Simulation summary

- Ta6AgAu3 (Amm2): HSE06 theoretical energy gap 0.00 eV
- Ga3BP4 (R3m), 5 GPa: PBEsol relative volume change -4.638 %
- LiSe8 (C2/m): HSE06+D3(BJ) V/N 23.5 Å3/atom
- Mn2FeGe (F-43m): PBEsol (remark: doubtful) elastic constant C12 173.9 GPa, elastic constant C44 166.0 GPa, maximum atom-resolved spin moment 2.423 μ_B, Poisson's ratio (Hill) 0.271, longitudinal sound speed in the polycrystalline material 6.614 km/s, aggregate shear-wave velocity V_S 3.709 km/s
- SnLa2TiO6 (P21/c): r2SCAN V/N 14.4 Å3/atom
- chalcopyrite AgInSe2 (I-42d): HSE06 theoretical energy gap 0.98 eV [lab value: band gap 1.18 eV]
- Y3Ru2Au (P4/mmm): PET-OMAD-S (machine-learned potential) lowest ω_opt(Γ) (< 0 if imaginary) 57.64 1/cm
- Be2Br3I (Cm): r2SCAN+D3(BJ) lowest ω_opt(Γ) (< 0 if imaginary) 45.40 1/cm
- Fe4Ir (I4/m), +3% [110] uniaxial strain, lateral dimensions fixed: PBEsol+DMFT largest persistent d-electron local moment in the paramagnet 2.298 μ_B, largest equal-time local magnetic moment of any d shell 2.633 μ_B
- CsGaSbH (P3m1): HSE06 theoretical energy gap 1.29 eV
- TaV5Pd4 (Cmmm): r2SCAN+SOC density of electronic states g(E) within roughly 0.4 eV on either side of the Fermi level 0.906 states/eV per atom, excess enthalpy over a mechanical mixture of I4/mmm Ta3Pd2 and I4/mmm V3Pd2 51.60 meV/atom
- Ca2MgS3 (P-3m1): LDA V/N 19.9 Å3/atom
- double perovskite NaLa2TaO6, +3% [100] uniaxial strain, lateral dimensions fixed: r2SCAN strain energy per atom 7.708 meV/atom, uniaxial stress σ (positive in tension) 5.813 GPa
- LaHfNbO6 (P-31c), +1% biaxial strain in the (0001) plane, other dimensions held: HSE06 theoretical energy gap 5.34 eV
- N2Te3O (Cc): LDA density of electronic states g(E) within roughly 0.4 eV on either side of the Fermi level 0.245 states/eV per atom
- B2 NiMn (Pm-3m): AM05 (remark: without LO-TO splitting) maximum zone-center phonon frequency (no LO-TO splitting) 259 1/cm